Computed values

1. cubic K4BiTa3O12 in No. 229: r2SCAN+SOC spin-splitting energy ΔE (VB) 0.00 meV, k-linear spin-splitting coefficient of the valence band 0.00 eV Å, spin-orbit-induced spin splitting in the conduction band 0.00 meV, spin-splitting parameter α of the conduction band 0.00 eV Å
2. monoclinic Na3Mn2TaSe6 in No. 12: r2SCAN meta-GGA m_h* (5° from a*) 0.48 mₑ, m_h* (∥ b) 0.76 mₑ, hole mass 5° off the c-axis 1.2 mₑ
3. tetragonal MgCuSn2P4 in No. 82: r2SCAN meta-GGA mean Bader basin volume V_Bader of Mg 6.8 Å³, mean Bader basin volume V_Bader of Cu 14.7 Å³, mean Bader basin volume V_Bader of Sn 22.5 Å³, mean Bader basin volume V_Bader of P 29.4 Å³
4. orthorhombic FePtAl in No. 63: r2SCAN meta-GGA net spin moment 1.0 μB/atom